Relaxed structures from a DFT study of interstitial Li at the threading edge (a-type) dislocation in GaN (P63mc)

They can include metastable forms and reference structures, such as a clean host or a free molecule. Learned potentials proposed many of the starting structures, and made any amorphous part.

The defect in the dipole's cell (Ga340LiN340, net moment 1 μB), relaxed in r2SCAN:
681
Lattice="27.1075 0 -0.0001 1.6682 27.6389 -0.0003 0 0 10.3674" pbc="T T T"
Ga 19.436 0.18 0.006
Ga 22.791 0.179 0.001
Ga 16.034 0.355 0.008
Ga 26.208 0.359 0.001
Ga 2.513 0.55 0.001
Ga 12.644 0.547 0.005
Ga 5.908 0.707 0.002
Ga 9.264 0.709 0.003
Ga 17.811 2.95 0.002
Ga 21.124 2.892 0.001
Ga 24.443 2.939 -0.001
Ga 0.712 3.094 -0.001
Ga 14.451 3.111 0.002
Ga 4.132 3.295 0
Ga 11.047 3.318 0
Ga 7.594 3.474 0.002
Ga 18.035 8.443 0.001
Ga 21.158 8.382 0
Ga 24.29 8.405 -0.001
Ga 27.401 8.517 -0.001
Ga 14.951 8.581 0
Ga 19.64 11.191 0.002
Ga 22.708 11.159 0
Ga 25.768 11.242 -0.001
Ga 16.606 11.33 0.001
Ga 21.182 13.929 0.001
Ga 24.227 13.959 -0.001
Ga 18.168 14.072 0.002
Ga 15.189 14.291 -0.001
Ga 22.715 16.639 -0.001
Ga 19.71 16.77 0.002
Ga 16.759 17.049 0.002
Ga 13.764 17.245 0.003
Ga 10.722 17.375 0.001
Ga 18.421 19.784 0.015
Ga 15.399 19.977 0.007
Ga 12.319 20.111 0.004
Ga 9.201 20.173 0.001
Ga 14.06 22.807 0.003
Ga 7.613 22.915 -0.001
Ga 10.837 22.901 0.001
Ga 22.781 25.018 0.017
Ga 19.262 25.251 0.018
Ga 26.279 25.257 0.001
Ga 15.885 25.425 0.006
Ga 5.933 25.598 -0.001
Ga 9.243 25.644 0.001
Ga 12.547 25.582 0.003
Ga 21.289 19.261 0.118
Ga 20.372 22.561 0.111
N 21.158 8.387 1.95
N 24.291 8.41 1.948
N 27.403 8.527 1.946
N 14.945 8.597 1.948
N 3.334 8.744 1.938
N 11.931 8.812 1.936
N 6.161 9.153 1.891
N 9.116 9.198 1.886
N 19.645 11.207 1.943
N 22.705 11.172 1.94
N 25.758 11.258 1.939
N 16.615 11.351 1.944
N 1.656 11.463 1.936
N 13.624 11.556 1.94
N 4.587 11.779 1.923
N 10.691 11.833 1.922
N 7.634 11.927 1.917
N 21.186 13.954 1.933
N 24.214 13.982 1.931
N 18.183 14.099 1.939
N 27.206 14.184 1.932
N 15.204 14.314 1.941
N 3.06 14.464 1.932
N 12.227 14.533 1.936
N 6.099 14.63 1.931
N 9.18 14.65 1.932
N 22.705 16.686 1.919
N 19.727 16.821 1.93
N 25.674 16.876 1.919
N 16.769 17.071 1.942
N 1.524 17.176 1.934
N 4.561 17.349 1.936
N 13.774 17.266 1.943
N 7.642 17.418 1.939
N 10.727 17.388 1.941
N 21.293 19.531 1.928
N 24.126 19.511 1.876
N 18.397 19.812 1.941
N 27.027 19.885 1.93
N 15.387 19.996 1.947
N 2.97 20.061 1.937
N 12.314 20.12 1.947
N 6.074 20.157 1.943
N 9.2 20.177 1.946
N 25.086 22.518 1.901
N 17.252 22.647 1.948
N 28.291 22.71 1.934
N 4.394 22.84 1.948
N 19.437 0.148 1.975
N 22.787 0.147 1.972
N 16.036 0.322 1.972
N 26.208 0.325 1.964
N 2.513 0.517 1.964
N 12.644 0.519 1.969
N 5.907 0.686 1.97
N 9.262 0.691 1.972
N 17.813 2.926 1.967
N 21.123 2.872 1.965
N 24.44 2.913 1.964
N 0.713 3.063 1.963
N 14.45 3.084 1.967
N 4.132 3.261 1.968
N 11.046 3.287 1.97
N 7.592 3.465 1.983
N 19.514 5.631 1.959
N 22.763 5.617 1.958
N 16.252 5.722 1.961
N 26.035 5.685 1.959
N 2.257 5.843 1.963
N 12.938 5.892 1.964
N 5.677 6.115 1.974
N 9.524 6.168 1.974
N 18.034 8.452 1.95
N 20.452 22.457 1.958
N 14.045 22.803 1.956
N 7.615 22.908 1.952
N 10.832 22.896 1.955
N 22.78 24.968 1.99
N 19.269 25.209 1.98
N 26.29 25.23 1.965
N 2.587 25.431 1.958
N 15.88 25.403 1.967
N 5.934 25.578 1.96
N 9.241 25.629 1.963
N 12.544 25.566 1.964
Ga 19.459 2.007 2.596
Ga 22.783 2.006 2.594
Ga 16.096 2.161 2.598
Ga 26.162 2.161 2.594
Ga 2.462 2.351 2.596
Ga 12.707 2.358 2.598
Ga 5.892 2.54 2.6
Ga 9.291 2.548 2.6
Ga 21.134 4.718 2.594
Ga 17.862 4.772 2.594
Ga 24.411 4.758 2.592
Ga 0.628 4.895 2.593
Ga 14.553 4.92 2.594
Ga 4.021 5.091 2.599
Ga 11.169 5.123 2.598
Ga 7.583 5.325 2.636
Ga 19.576 7.473 2.595
Ga 22.732 7.459 2.594
Ga 25.886 7.523 2.593
Ga 16.438 7.562 2.595
Ga 1.902 7.664 2.595
Ga 13.344 7.713 2.595
Ga 4.932 7.875 2.595
Ga 10.342 7.922 2.593
Ga 21.166 10.222 2.594
Ga 24.256 10.245 2.593
Ga 18.088 10.29 2.595
Ga 15.051 10.44 2.594
Ga 27.324 10.364 2.592
Ga 3.228 10.58 2.589
Ga 12.059 10.65 2.589
Ga 6.146 10.945 2.588
Ga 9.143 10.981 2.587
Ga 19.647 13.034 2.593
Ga 22.707 12.995 2.591
Ga 25.763 13.084 2.589
Ga 16.631 13.189 2.593
Ga 1.66 13.298 2.587
Ga 13.647 13.398 2.59
Ga 4.622 13.59 2.589
Ga 10.676 13.64 2.591
Ga 7.645 13.723 2.589
Ga 21.18 15.763 2.591
Ga 24.235 15.79 2.589
Ga 18.18 15.929 2.595
Ga 27.234 16.008 2.584
Ga 15.212 16.156 2.592
Ga 3.09 16.289 2.588
Ga 6.118 16.445 2.59
Ga 12.219 16.357 2.593
Ga 9.178 16.466 2.592
Ga 22.689 18.473 2.596
Ga 19.768 18.646 2.599
Ga 25.683 18.672 2.58
Ga 16.833 18.912 2.595
Ga 1.502 19.007 2.585
Ga 13.816 19.099 2.595
Ga 4.547 19.175 2.588
Ga 7.642 19.243 2.591
Ga 10.744 19.216 2.593
Ga 18.778 21.626 2.582
Ga 26.803 21.707 2.583
Ga 15.601 21.82 2.593
Ga 2.831 21.885 2.584
Ga 6.023 21.986 2.587
Ga 9.22 22.008 2.59
Ga 12.413 21.95 2.591
Ga 20.923 24.199 2.618
Ga 24.626 24.296 2.596
Ga 17.51 24.462 2.596
Ga 28.055 24.523 2.585
Ga 14.17 24.634 2.593
Ga 4.298 24.669 2.587
Ga 7.599 24.743 2.59
Ga 10.877 24.731 2.592
Ga 22.774 26.869 2.596
Ga 19.36 27.037 2.603
Ga 26.209 27.063 2.592
Ga 15.962 27.235 2.597
Ga 2.519 27.259 2.592
Ga 5.91 27.418 2.593
Ga 12.587 27.408 2.595
Ga 9.252 27.473 2.594
Ga 7.652 8.442 2.717
Ga 24.054 21.184 2.668
Li 21.437 21.155 2.925
N 23.625 21.301 4.446
N 19.579 7.471 4.542
N 22.731 7.459 4.541
N 25.88 7.524 4.538
N 16.448 7.555 4.54
N 1.886 7.658 4.533
N 13.367 7.698 4.534
N 4.902 7.852 4.524
N 10.382 7.893 4.521
N 7.658 8.15 4.511
N 21.166 10.213 4.536
N 24.26 10.236 4.534
N 18.084 10.276 4.536
N 15.047 10.419 4.535
N 27.33 10.351 4.532
N 3.239 10.563 4.528
N 12.053 10.629 4.528
N 6.163 10.901 4.506
N 9.131 10.94 4.503
N 19.639 13.016 4.531
N 22.71 12.984 4.528
N 25.774 13.073 4.527
N 16.619 13.167 4.533
N 1.677 13.281 4.527
N 13.632 13.374 4.532
N 4.64 13.566 4.521
N 10.662 13.616 4.522
N 7.647 13.701 4.517
N 21.174 15.744 4.519
N 24.237 15.787 4.517
N 18.17 15.907 4.53
N 27.24 16 4.522
N 15.199 16.131 4.535
N 3.102 16.27 4.526
N 12.206 16.338 4.532
N 6.124 16.43 4.527
N 9.174 16.451 4.529
N 22.663 18.473 4.503
N 19.755 18.618 4.519
N 25.639 18.695 4.508
N 16.826 18.886 4.536
N 1.489 18.994 4.526
N 13.811 19.082 4.539
N 4.544 19.166 4.533
N 7.64 19.236 4.535
N 10.74 19.206 4.538
N 18.785 21.6 4.538
N 26.702 21.703 4.54
N 2.803 21.887 4.541
N 6.015 21.99 4.543
N 9.218 22.01 4.546
N 12.415 21.951 4.548
N 19.457 2.026 4.561
N 22.786 2.028 4.559
N 16.099 2.18 4.56
N 26.163 2.191 4.555
N 2.462 2.384 4.559
N 12.707 2.386 4.562
N 5.893 2.563 4.569
N 9.29 2.569 4.57
N 21.135 4.729 4.552
N 17.865 4.785 4.553
N 24.411 4.775 4.551
N 0.623 4.919 4.551
N 14.561 4.936 4.553
N 4.017 5.12 4.561
N 11.175 5.146 4.561
N 7.588 5.335 4.594
N 15.611 21.817 4.553
N 20.969 24.186 4.58
N 24.612 24.316 4.562
N 17.521 24.476 4.564
N 28.043 24.537 4.55
N 14.174 24.65 4.557
N 4.292 24.686 4.55
N 10.878 24.744 4.554
N 7.597 24.757 4.552
N 22.774 26.89 4.571
N 19.37 27.044 4.569
N 26.209 27.093 4.558
N 2.518 27.289 4.555
N 15.964 27.261 4.561
N 5.91 27.442 4.558
N 12.586 27.431 4.561
N 9.252 27.493 4.56
Ga 19.433 0.172 5.189
Ga 22.789 0.175 5.185
Ga 16.041 0.34 5.191
Ga 26.208 0.359 5.185
Ga 2.513 0.55 5.185
Ga 12.646 0.546 5.189
Ga 5.908 0.708 5.186
Ga 9.264 0.71 5.187
Ga 17.811 2.947 5.185
Ga 21.122 2.889 5.184
Ga 24.442 2.938 5.183
Ga 0.712 3.094 5.183
Ga 14.453 3.107 5.185
Ga 4.132 3.295 5.184
Ga 11.048 3.318 5.184
Ga 7.594 3.474 5.186
Ga 19.516 5.638 5.182
Ga 22.762 5.627 5.182
Ga 16.257 5.73 5.18
Ga 26.032 5.699 5.179
Ga 2.251 5.857 5.176
Ga 12.947 5.9 5.175
Ga 5.679 6.14 5.172
Ga 9.521 6.198 5.17
Ga 18.036 8.444 5.184
Ga 21.158 8.383 5.184
Ga 24.289 8.406 5.183
Ga 27.4 8.518 5.183
Ga 14.952 8.581 5.184
Ga 3.329 8.726 5.182
Ga 11.943 8.789 5.181
Ga 6.197 9.097 5.162
Ga 9.092 9.143 5.158
Ga 19.64 11.194 5.185
Ga 22.707 11.163 5.184
Ga 25.765 11.247 5.182
Ga 16.608 11.332 5.184
Ga 1.667 11.446 5.18
Ga 13.617 11.533 5.181
Ga 4.611 11.751 5.176
Ga 10.675 11.804 5.176
Ga 7.638 11.903 5.174
Ga 21.182 13.941 5.185
Ga 24.219 13.975 5.181
Ga 18.173 14.081 5.185
Ga 27.219 14.17 5.179
Ga 15.19 14.29 5.183
Ga 3.081 14.442 5.179
Ga 12.212 14.51 5.182
Ga 6.109 14.613 5.179
Ga 9.176 14.634 5.18
Ga 22.689 16.689 5.181
Ga 19.724 16.809 5.191
Ga 25.671 16.879 5.176
Ga 16.76 17.047 5.187
Ga 1.535 17.156 5.177
Ga 13.765 17.245 5.186
Ga 4.569 17.335 5.181
Ga 7.644 17.407 5.183
Ga 10.722 17.375 5.185
Ga 24.058 19.571 5.159
Ga 18.403 19.785 5.192
Ga 27.003 19.867 5.172
Ga 15.393 19.979 5.191
Ga 2.959 20.05 5.18
Ga 12.316 20.112 5.188
Ga 6.071 20.152 5.183
Ga 9.2 20.173 5.185
Ga 24.939 22.485 5.166
Ga 17.281 22.645 5.205
Ga 28.243 22.706 5.178
Ga 4.381 22.848 5.181
Ga 14.055 22.808 5.189
Ga 7.613 22.916 5.184
Ga 10.835 22.902 5.186
Ga 22.766 25.004 5.196
Ga 19.289 25.193 5.207
Ga 26.28 25.257 5.185
Ga 15.888 25.423 5.191
Ga 2.581 25.456 5.183
Ga 5.933 25.598 5.183
Ga 9.243 25.645 5.185
Ga 12.547 25.583 5.187
Ga 21.261 19.529 5.291
Ga 20.506 22.352 5.292
N 26.204 0.32 7.148
N 2.51 0.514 7.148
N 21.123 2.873 7.148
N 24.44 2.913 7.148
N 0.712 3.061 7.147
N 14.45 3.085 7.15
N 19.514 5.631 7.143
N 22.763 5.617 7.142
N 16.252 5.722 7.145
N 26.035 5.685 7.143
N 2.257 5.842 7.146
N 12.938 5.892 7.148
N 21.158 8.387 7.133
N 24.291 8.41 7.132
N 18.034 8.452 7.134
N 27.403 8.527 7.129
N 14.945 8.597 7.131
N 3.334 8.745 7.122
N 11.931 8.813 7.12
N 6.161 9.153 7.075
N 9.116 9.198 7.069
N 19.645 11.206 7.126
N 22.706 11.172 7.124
N 25.758 11.258 7.122
N 16.615 11.35 7.127
N 1.655 11.466 7.12
N 13.624 11.556 7.123
N 4.587 11.779 7.107
N 10.691 11.833 7.106
N 7.633 11.928 7.101
N 21.186 13.951 7.117
N 24.216 13.98 7.113
N 18.182 14.098 7.123
N 27.203 14.19 7.117
N 15.203 14.315 7.126
N 3.06 14.465 7.116
N 12.227 14.533 7.12
N 6.098 14.63 7.114
N 9.18 14.651 7.116
N 22.707 16.672 7.098
N 19.726 16.82 7.119
N 25.667 16.893 7.108
N 16.768 17.073 7.127
N 1.522 17.178 7.117
N 4.559 17.35 7.12
N 13.773 17.266 7.126
N 7.641 17.418 7.123
N 10.726 17.389 7.125
N 21.303 19.553 7.143
N 24.099 19.554 7.075
N 18.402 19.815 7.126
N 27.016 19.882 7.109
N 15.389 19.993 7.131
N 2.962 20.06 7.121
N 12.315 20.12 7.132
N 6.071 20.157 7.127
N 9.199 20.177 7.13
N 20.485 22.466 7.146
N 24.951 22.472 7.122
N 28.242 22.694 7.129
N 4.379 22.836 7.134
N 14.053 22.8 7.143
N 7.611 22.907 7.137
N 10.833 22.894 7.14
N 26.276 25.215 7.149
N 2.579 25.423 7.142
N 5.931 25.575 7.144
N 9.241 25.627 7.147
N 12.545 25.564 7.149
N 22.786 0.147 7.155
N 19.437 0.153 7.158
N 16.035 0.325 7.154
N 12.645 0.518 7.153
N 5.906 0.685 7.154
N 9.262 0.69 7.156
N 17.812 2.928 7.151
N 4.131 3.26 7.152
N 11.046 3.286 7.154
N 7.592 3.464 7.166
N 5.676 6.114 7.158
N 9.524 6.167 7.157
N 17.285 22.629 7.155
N 22.772 24.979 7.173
N 19.27 25.214 7.166
N 15.884 25.399 7.152
Ga 22.667 18.469 7.738
Ga 19.459 2.01 7.778
Ga 22.783 2.006 7.776
Ga 16.095 2.162 7.779
Ga 26.16 2.158 7.777
Ga 2.46 2.349 7.78
Ga 12.707 2.357 7.782
Ga 5.892 2.539 7.784
Ga 9.291 2.547 7.784
Ga 21.134 4.718 7.777
Ga 17.862 4.773 7.777
Ga 24.411 4.757 7.776
Ga 0.628 4.894 7.777
Ga 14.552 4.92 7.777
Ga 4.021 5.091 7.783
Ga 11.168 5.123 7.782
Ga 7.583 5.325 7.82
Ga 19.576 7.473 7.778
Ga 22.732 7.459 7.777
Ga 25.887 7.523 7.777
Ga 16.438 7.562 7.779
Ga 1.902 7.663 7.778
Ga 13.344 7.713 7.779
Ga 4.932 7.875 7.779
Ga 10.342 7.922 7.777
Ga 21.166 10.222 7.777
Ga 24.257 10.245 7.776
Ga 18.088 10.29 7.778
Ga 15.051 10.439 7.777
Ga 27.324 10.364 7.775
Ga 3.227 10.581 7.772
Ga 12.059 10.65 7.772
Ga 6.145 10.945 7.772
Ga 9.143 10.981 7.77
Ga 19.646 13.033 7.775
Ga 22.708 12.995 7.773
Ga 25.764 13.084 7.771
Ga 16.631 13.188 7.775
Ga 1.658 13.302 7.77
Ga 13.647 13.398 7.774
Ga 4.621 13.591 7.773
Ga 10.675 13.64 7.774
Ga 7.644 13.723 7.773
Ga 21.179 15.763 7.768
Ga 24.237 15.79 7.765
Ga 18.18 15.93 7.77
Ga 27.228 16.019 7.767
Ga 15.213 16.158 7.775
Ga 3.088 16.291 7.771
Ga 6.117 16.446 7.774
Ga 12.218 16.358 7.776
Ga 9.178 16.466 7.775
Ga 19.796 18.665 7.753
Ga 25.65 18.705 7.76
Ga 16.845 18.918 7.776
Ga 1.489 19.011 7.768
Ga 13.819 19.099 7.777
Ga 4.542 19.176 7.772
Ga 7.64 19.244 7.774
Ga 10.744 19.216 7.776
Ga 18.89 21.614 7.751
Ga 26.71 21.691 7.757
Ga 15.623 21.818 7.768
Ga 2.803 21.883 7.765
Ga 12.418 21.95 7.774
Ga 6.015 21.986 7.77
Ga 9.219 22.007 7.773
Ga 20.931 24.18 7.77
Ga 24.6 24.287 7.774
Ga 17.525 24.452 7.77
Ga 28.042 24.513 7.77
Ga 14.174 24.632 7.775
Ga 4.293 24.666 7.771
Ga 7.597 24.742 7.774
Ga 10.878 24.73 7.775
Ga 22.77 26.871 7.777
Ga 19.359 27.039 7.776
Ga 26.204 27.055 7.775
Ga 15.965 27.232 7.779
Ga 2.516 27.254 7.775
Ga 5.908 27.416 7.776
Ga 12.588 27.407 7.778
Ga 9.252 27.472 7.778
Ga 7.652 8.442 7.901
Ga 23.715 21.216 7.875
N 19.458 2.031 9.745
N 22.787 2.031 9.742
N 16.096 2.188 9.743
N 26.163 2.191 9.738
N 2.461 2.384 9.742
N 12.707 2.386 9.745
N 21.136 4.731 9.735
N 17.865 4.787 9.736
N 24.411 4.775 9.734
N 0.624 4.918 9.735
N 14.56 4.938 9.737
N 4.018 5.119 9.744
N 11.174 5.147 9.745
N 19.579 7.471 9.726
N 22.731 7.459 9.725
N 25.881 7.523 9.722
N 16.448 7.556 9.724
N 1.886 7.657 9.717
N 13.366 7.699 9.717
N 4.902 7.852 9.707
N 10.382 7.893 9.704
N 7.658 8.15 9.695
N 21.166 10.211 9.719
N 24.261 10.234 9.718
N 18.083 10.274 9.72
N 27.333 10.348 9.715
N 15.046 10.418 9.718
N 3.24 10.562 9.711
N 12.053 10.629 9.712
N 6.164 10.901 9.69
N 9.131 10.941 9.686
N 19.638 13.013 9.714
N 22.713 12.979 9.711
N 25.781 13.065 9.709
N 16.615 13.164 9.716
N 1.679 13.28 9.71
N 13.632 13.375 9.716
N 4.641 13.565 9.704
N 10.662 13.617 9.706
N 7.648 13.702 9.7
N 21.178 15.735 9.703
N 24.257 15.766 9.697
N 18.159 15.898 9.709
N 27.245 15.999 9.704
N 15.2 16.134 9.718
N 3.104 16.27 9.709
N 12.207 16.338 9.716
N 6.125 16.43 9.71
N 9.175 16.451 9.712
N 22.718 18.416 9.665
N 19.747 18.598 9.693
N 25.647 18.695 9.689
N 16.842 18.894 9.721
N 1.491 18.994 9.711
N 13.817 19.083 9.723
N 4.545 19.166 9.716
N 7.641 19.236 9.719
N 10.742 19.206 9.722
N 23.55 21.307 9.726
N 18.858 21.601 9.734
N 26.693 21.697 9.713
N 15.625 21.814 9.732
N 2.801 21.886 9.722
N 6.014 21.99 9.726
N 9.22 22.01 9.729
N 12.421 21.95 9.732
N 24.607 24.318 9.744
N 17.525 24.479 9.745
N 28.04 24.537 9.734
N 14.176 24.648 9.741
N 4.291 24.686 9.734
N 10.879 24.744 9.737
N 7.598 24.757 9.735
N 19.364 27.074 9.747
N 26.208 27.093 9.74
N 2.517 27.288 9.738
N 15.964 27.263 9.745
N 5.91 27.442 9.741
N 12.587 27.43 9.745
N 9.253 27.493 9.743
N 5.893 2.563 9.752
N 9.29 2.568 9.754
N 7.588 5.335 9.778
N 20.958 24.244 9.757
N 22.775 26.897 9.755
Ga 6.197 9.097 10.346
Ga 9.092 9.144 10.342
Ga 24.071 19.571 10.326
Ga 24.941 22.477 10.319
Ga 28.239 22.704 10.346
Ga 19.516 5.639 10.366
Ga 22.762 5.628 10.365
Ga 16.257 5.731 10.364
Ga 26.032 5.698 10.363
Ga 2.251 5.857 10.359
Ga 12.945 5.902 10.358
Ga 5.679 6.139 10.356
Ga 9.521 6.199 10.353
Ga 3.329 8.725 10.366
Ga 11.942 8.79 10.365
Ga 1.668 11.445 10.363
Ga 13.616 11.533 10.365
Ga 4.611 11.751 10.359
Ga 10.674 11.805 10.36
Ga 7.638 11.903 10.358
Ga 27.222 14.169 10.361
Ga 3.082 14.442 10.362
Ga 12.212 14.511 10.366
Ga 6.11 14.613 10.363
Ga 9.176 14.634 10.364
Ga 25.678 16.878 10.353
Ga 1.538 17.156 10.36
Ga 4.57 17.335 10.364
Ga 7.644 17.407 10.366
Ga 27.006 19.869 10.353
Ga 2.961 20.051 10.363
Ga 6.072 20.153 10.366
Ga 17.28 22.646 10.366
Ga 4.38 22.848 10.362
Ga 2.581 25.456 10.366
